Calculated properties

ordered Ga0.5Al0.5P (space group P3m1), -1% strain applied along the [11-20] axis; GFN1-xTB (tight binding); E_strain: 0.703 meV/atom; applied uniaxial stress (σ > 0 for tension): -1.047 GPa
spinel sodium wolframate, -4.5% axial strain along [111] at fixed cross-section; r²SCAN; E_strain: 9.282 meV/atom; applied uniaxial stress (σ > 0 for tension): -5.123 GPa
CdNa (space group Pmmn), -2.4% strain applied along the [100] axis; MACE-MPA-0 (machine-learned potential) (remark: doubtful: it relaxed to a cell whose proportions differ from the given one's by over 8%); E_strain: 0.324 meV/atom; applied uniaxial stress (σ > 0 for tension): -0.175 GPa
PbSeSnTe (space group P4/mmm), +3% axial strain along [100] at fixed cross-section; r²SCAN; E_strain: 6.940 meV/atom; applied uniaxial stress (σ > 0 for tension): 2.366 GPa